Simulation summary

We ran r2SCAN+D3(BJ) on a Rh-for-Sb substitution (RhSb) (3-fold site) in AsS2Sb2 (space group #12) (1/12 substitution) and found that its energy of substitution is 0.6 eV.

When a P-for-N substitution (PN) (next to 3 Ga and 3 In) in GaIn2N6Sc3 (space group #164) (1/18 substitution) is calculated with HSE06, the energy of substitution is 0.9 eV.

When an In-for-Al substitution (InAl) (site 4 of 4) in Al4As7Ga4Sb (space group #8) (1/8 substitution) is calculated with AM05 (remark: doubtful: it includes the strain energy of another functional's geometry), the energy of substitution is 0.5 eV.

We ran r2SCAN+rVV10 on a Sr-for-Ba substitution (SrBa) (site 2 of 2) in Ba2MnO3 (space group #15) (1/8 substitution) (remark: not the ground state; doubtful: it includes the strain energy of another functional's geometry) and found that its energy of substitution is 0.0 eV.